First-principles data

[r2SCAN] Ge₂ZrTiO₈ in P2, +1.5% equibiaxial strain in (001) (remark: doubtful): hole eff. mass (directional harmonic avg.) = 2.698 m0
[PBEsol] NaSb in P2₁/c, -1.6% equibiaxial strain in (100): hole eff. mass (directional harmonic avg.) = 0.667 m0, elastic strain energy = 2.279 meV per atom, half-trace of the in-plane stress tensor (compression negative) = -0.795 GPa
[RPBE+D3] Ga₃AlAs₄ in Amm2: hole eff. mass (directional harmonic avg.) = 0.107 m0
[optB88-vdW] Cs₂Pb₂Cl₃Br₃ in P4̄m2, +2% equibiaxial strain in (001), other strain components zero: hole eff. mass (directional harmonic avg.) = 0.179 m0
[GFN1-xTB (tight binding)] W₃MoS₈ in P6̄m2, strained +2.25% in shear between [11̄00] and [0001]: hole eff. mass (directional harmonic avg.) = 0.702 m0, elastic strain energy = 0.280 meV per atom, tangential stress = 0.229 GPa
[PBE] InAlO₃ in R3 (remark: doubtful): hole eff. mass (directional harmonic avg.) = 2.727 m0
[MS2] PbMg₅S₃Se₃ in Cm, at a pressure of 8 GPa: hole eff. mass (directional harmonic avg.) = 0.813 m0
[PBE+D2] ScGe₂SbTe₅ in P3m1, uniaxial strain ∥ [112̄0]: +0.5%: hole eff. mass (directional harmonic avg.) = 0.115 m0
[PBEsol+D3(BJ)] AlB₃N₄ in Imm2, at a pressure of 1 GPa (remark: doubtful): hole eff. mass (directional harmonic avg.) = 1.130 m0
[r2SCAN] cubic double perovskite Cs₂NaBiI₆, +1.5% equibiaxial strain in (111) (remark: doubtful): hole eff. mass (directional harmonic avg.) = 1.032 m0
[LDA] ScYAl₂O₆ in P3̄m1, +1.6% equibiaxial strain in (112̄0), other strain components zero: hole eff. mass (directional harmonic avg.) = 1.164 m0
[PBEsol] perovskite CsCdF₃, -1.6% equibiaxial strain in (001) (remark: doubtful): hole eff. mass (directional harmonic avg.) = 0.914 m0
[PBEsol] MgHf₂O₅ in Cmcm (remark: doubtful): hole eff. mass (directional harmonic avg.) = 1.032 m0
[PBEsol] YNbO4 in P21, -3% biaxial strain in the (001) plane, other dimensions held: hole eff. mass (directional harmonic avg.) = 2.303 m0, elastic strain energy = 30.90 meV per atom, half-trace of the in-plane stress tensor (compression negative) = -14.34 GPa
[r2SCAN] Hf₂ZrTiO₈ in R3m: hole eff. mass (directional harmonic avg.) = 0.745 m0
[PBEsol] BaPbHf₂O₆ in P4/mmm, -0.8% equibiaxial strain in (001): hole eff. mass (directional harmonic avg.) = 0.537 m0, elastic strain energy = 2.469 meV per atom, half-trace of the in-plane stress tensor (compression negative) = -3.344 GPa
[r2SCAN] Li8HfO6 in R-3, +2.4% biaxial strain in the (0001) plane: hole eff. mass (directional harmonic avg.) = 1.303 m0
[PBE+D3(BJ)] Mo₂S₃Se in P3m1, uniaxial strain ∥ [0001]: -2%: hole eff. mass (directional harmonic avg.) = 0.685 m0, elastic strain energy = 1.888 meV per atom, uniaxial stress (+ tensile, − compressive) = -1.551 GPa
[r2SCAN] InGaAl₂Se₆ in Cm, +1.2% equibiaxial strain in (001) (remark: doubtful): hole eff. mass (directional harmonic avg.) = 0.763 m0
[MS2] TiSiO4 in P2/c, at 8 GPa (remark: doubtful): hole eff. mass (directional harmonic avg.) = 1.623 m0
[PBE] Ca₂TiSnO₆ in Pmm2, at a pressure of 4 GPa (remark: doubtful): hole eff. mass (directional harmonic avg.) = 1.536 m0
[r2SCAN] CuBiF4 in R-3m, at 5 GPa (remark: doubtful): hole eff. mass (directional harmonic avg.) = 5.904 m0
[PBE] GaScBN₃ in P3m1: hole eff. mass (directional harmonic avg.) = 0.686 m0
[PBE] Zn₆S₅Se in P3m1: hole eff. mass (directional harmonic avg.) = 0.422 m0